r²SCAN+D3(BJ)-ATM run on C4H9Cl2F3O3PSeSb [P21/c], on the lattice of C4H9Cl2F3O3PSSb finished: hole conductivity effective mass (directional harmonic mean) = 3.196 mₑ